CsOsTaO6 in Imma was studied in r2SCAN, where its on-site magnetic moment m_Os equals 0.85 μ_B.
orthorhombic Cs2RbMgF5 in No. 71 was studied in HSE06, where its calculated minimum direct energy gap equals 7.66 eV and its calculated band gap with SOC equals 7.66 eV.
monoclinic BiAlSe2 in No. 15 was studied in r²SCAN+rVV10, where its L* (CIELAB colour) equals 69, its a* (CIELAB colour) equals -6, its b* value equals 1 and its C*ab equals 6.
Within r2SCAN, tetragonal TiNi2Ga5 in No. 139 is found to have an unscreened free-electron (Drude) plasma energy of 3.65 eV, a minimum unscreened plasma energy over polarizations of 2.54 eV, a lowest plasmon energy ħω_pl of 15.42 eV, an αs (opaque sample) of 43 %, a visible transmittance T_vis at a film thickness of 10 nm of 15 % and a hyperbolic spectral bandwidth Δ(ħω) of 0.00 eV.
Within r²SCAN+rVV10, rhombohedral NaPmSe2 in No. 166 is found to have a zz component of the Na electric-field-gradient tensor in its principal axis system of -0.022 ×10²¹ V/m², a ηQ(Na) of 0.00, an abs(CQ) for Na of 0.056 MHz, a Na NQR frequency ν_NQR (highest line) of 0.028 MHz, a zz component of the Se electric-field-gradient tensor in its principal axis system of -0.064 ×10²¹ V/m² and a ηQ(Se) of 0.00.
monoclinic Zn2TcBr8 in No. 12 was studied in r²SCAN+rVV10, where its effective mass mn* for electrons 4° away from the a axis equals 13 mₑ and its electron effective mass along b equals 30 mₑ.
KNa2RuCl6 in R3 was studied in r²SCAN+rVV10, where its electron DOS effective mass equals 15 mₑ, its CB effective density of states at 300 K equals 1.5e+21 cm⁻³, its splitting between the lowest CB and the next like-spin CB equals 1.26 eV, its hole effective mass mh* equals 8.7 mₑ, its effective hole mass for density of states calculations equals 8.8 mₑ and its Nv at 300 K equals 6.6e+20 cm⁻³.
Within r2SCAN, monoclinic CaGa2GeO6 in No. 15 is found to have an average partial charge on calcium by Bader partitioning of 1.65 e, an average partial charge on gallium by Bader partitioning of 1.99 e, an average partial charge on germanium by Bader partitioning of 2.45 e and an average partial charge on oxygen by Bader partitioning of -1.35 e.
rhombohedral SrMg2Au4Zn in No. 166 was studied in r2SCAN, where its wavelength of the dip in R(λ) equals 530 nm and its R at the reflectance dip equals 64 %.
Within r²SCAN+rVV10 shifted to the HSE06 gap, rhombohedral LiSrTeBr in No. 166 is found to have an E_onset (direct absorption, α = 1/μm) of 4.07 eV, a calculated absorption onset energy minus bandgap of 0.42 eV, an E_onset (direct absorption, α = 10/μm) of 4.42 eV, a direct absorption coefficient at 589 nm of 0.00 per μm and a limiting efficiency of a 0.5-micrometre-thick solar cell based on the direct absorption spectrum of 0.0 %.
AcBiV2O8 in I-4m2 was studied in r²SCAN shifted to the HSE06 gap+SOC, where its E_onset (direct absorption, α = 1/μm) equals 4.40 eV, its calculated absorption onset energy minus bandgap equals 0.19 eV, its E_onset (direct absorption, α = 10/μm) equals 4.49 eV, its direct absorption coefficient at 589 nm equals 0.00 per μm and its limiting efficiency of a 0.5-micrometre-thick solar cell based on the direct absorption spectrum equals 0.0 %.
Within r²SCAN+rVV10, rhombohedral Y8GeTe3S3 in No. 166 is found to have an interband imaginary permittivity ε″ at 3 eV of 6.1 and an interband imaginary permittivity ε″ at 5 eV of 6.2.